First-principles data

Formula; System; Theory; Remark; ΔBE_final(Al 2p3/2) vs. substrate peak [eV]
AlN(0001), with three F for every four top Al atoms; "surface Al atom (bonded to 3 N, and to F of the adsorbate; 1.8 Å below the adsorbate-free surface's top heavy atom; one of 2 alike) beside intact adsorbed WF6, coverage 1.00 per nm²"; r²SCAN ΔSCF on r²SCAN+rVV10 geometries; "its lab check passed, but had no case like this; the slab has an unscreened polarization field; a bond of the surface opens"; 0.28